{"formula": "AgSbH4F2", "sg": "I4/mmm", "xc": "LDA", "remark": "doubtful: it includes the strain energy of another functional's geometry", "energy of mixing ΔE_mix (reference states: AgSbF6 and AgSbH6, both in space group Fm-3m) [meV per atom]": -3.395}
{"formula": "AgFH5Sb", "sg": "No. 107", "xc": "r²SCAN", "remark": "doubtful: the cell and its end members may not have kept one structure", "energy of mixing ΔE_mix (reference states: AgSbF6 and AgSbH6, both in space group Fm-3m) [meV per atom]": -12.46}